Simulation summary

* (110)-oriented InHBr surface (space group C2/m), 12.7 Å thick: DFT (PBEsol) (remark: doubtful: the cells may differ in a second way, such as a distortion that only some of them made, so their differences needn't come from the stated change) CBM depth below vacuum 3.21 eV
* (110)-oriented PbClBr surface (space group Pnma), 3.9 Å thick: rev-vdW-DF2 CBM depth below vacuum 3.87 eV
* Sb3AsS6, point defect V_As (q = 0) in a sheet, cell size N_atoms = 40: hybrid DFT (HSE06) (remark: doubtful) CBM depth below vacuum 5.31 eV
* (110)-oriented B1 SrS surface, 8.4 Å thick: DFT (PBEsol) CBM depth below vacuum 1.91 eV
* (111)-oriented Ba2OsH6 surface (space group Fm-3m), 4.6 Å thick: DFT (PBEsol) CBM depth below vacuum 0.98 eV
* (11-20)-oriented RaSnF6 surface (space group R-3), 7.6 Å thick: DFT (PBEsol) CBM depth below vacuum 3.90 eV
* Mg5STe4 (space group I-4m2), (100) surface, 6.7 Å film: DFT (PBEsol) (remark: doubtful: the cells may differ in a second way, such as a distortion that only some of them made, so their differences needn't come from the stated change) CBM depth below vacuum 3.44 eV
* (11-20)-oriented FrKCl2 surface (space group R-3m), 4.7 Å thick: r2SCAN+D3(BJ) CBM depth below vacuum 0.94 eV
* BeP2 (space group P21/c), (100) surface, 7.9 Å film: HSE12s CBM depth below vacuum 3.79 eV
* AcZn2VN4 (space group I-42m), (100) surface, 13.4 Å film: hybrid DFT (HSE06) CBM depth below vacuum 3.97 eV
* (110)-oriented CdZnS2 surface (space group Pna2_1), 10.3 Å thick: HISS CBM depth below vacuum 3.74 eV
* (010)-oriented LaCoN3 surface (space group C2/m), 8.0 Å thick: DFT (PBEsol) CBM depth below vacuum 2.53 eV
* (101)-oriented SrZn2P2 surface (space group I4/mmm), 11.2 Å thick: PBEsol+U CBM depth below vacuum 3.84 eV
* RbCaSb, thin (100)-oriented layer, thickness ~11 Å, Sr replacing the outermost Ca atoms: HSEsol CBM depth below vacuum 1.83 eV
* CsRb4Br5 (space group Immm), (001) surface, 12.2 Å film: DFT (r2SCAN) CBM depth below vacuum 1.17 eV
* (110)-oriented BaSiF6 surface (space group Fm-3m), 12.1 Å thick: HISS+SOC CBM depth below vacuum 1.95 eV